{"formula": "Pt₄AgTiCu₄", "sg": "Pmmm", "xc": "MACE-MPA-0 (machine-learned potential)", "volume [Å³ per atom]": 14.4}
{"formula": "AuAsO₄", "sg": "I4̄", "xc": "HSE06", "theoretical lowest direct bandgap [eV]": 3.911, "mh* (harmonic average over directions) [m_0]": 3.389}
{"formula": "K₂CaCl₄", "sg": "C2/m", "case": "under biaxial strain of +2% in the (010) plane, other dimensions fixed", "xc": "PBEsol", "min. optical phonon freq. at Γ (imag. as negative) [1/cm]": 69.44, "one-third of the trace of the high-frequency dielectric tensor": 2.574, "direction-averaged n(0)": 1.605}
{"formula": "NbMoGe₂Si₂", "sg": "Amm2", "xc": "AM05", "volume [Å³ per atom]": 14.6}
{"formula": "YScSe₂", "sg": "P4/mmm", "xc": "LDA", "density of states N(E) averaged over approximately EF ± 0.2 eV [states/eV per atom]": 0.539, "average Fermi velocity [10⁵ m/s]": 6.932}
{"formula": "Li₂NaTaS₄", "sg": "P4̄2m", "case": "+1.5% (001) biaxial strain", "xc": "GW (G0W0@HSE06)", "theoretical lowest direct bandgap [eV]": 6.090}
{"formula": "thortveitite-type indium disilicate", "case": "-1% strain applied along the [001] axis", "xc": "PBEsol", "min. optical phonon freq. at Γ (imag. as negative) [1/cm]": 105.6}
{"formula": "CsRbZn₂P₂", "sg": "P3̄m1", "xc": "vdW-DF", "CBM effective mass [m_0]": 0.10}
{"formula": "Ga₂SiTe", "sg": "I4̄2d", "case": "-2% strain applied along the [001] axis", "xc": "mTASK", "theoretical energy band gap [eV]": 1.61}
{"formula": "La₃Y₂LuSe₃S₃", "sg": "Cm", "xc": "HSE12s", "density of states N(E) averaged over approximately EF ± 0.4 eV [states/eV per atom]": 0.357, "ΔH_mix relative to LaYSeS (R3m) and LaLuSeS (R3m) [meV/atom]": 0.753}
{"formula": "CaGe", "sg": "Cmcm", "xc": "optB88-vdW", "density of states N(E) averaged over approximately EF ± 0.4 eV [states/eV per atom]": 0.423}
{"formula": "In₂Se (indium(I) selenide)", "sg": "P3̄m1", "xc": "HSE06", "remark": "without LO-TO splitting", "maximum zone-center phonon frequency (no LO-TO splitting) [1/cm]": 118}
{"formula": "ReAgF₆", "sg": "R3̄", "xc": "PBEsol", "formation enthalpy [eV/atom]": -1.83}
{"formula": "CdIn₂SiAs₄", "sg": "I4̄2m", "xc": "HISS+SOC", "CBM effective mass [m_0]": 0.07}
{"formula": "AlIn₂GaTe₂SeS", "sg": "Cm", "xc": "HSE06+D3(BJ)", "CBM effective mass [m_0]": 0.32}
{"formula": "Ca2BiSb2", "sg": "Immm", "case": "+2.4% biaxial strain in the (100) plane, other dimensions held", "xc": "PET-MAD-S 1.6 (machine-learned potential)", "strain energy [meV/atom]": 10.03, "mean biaxial stress (tension positive) [GPa]": 2.096}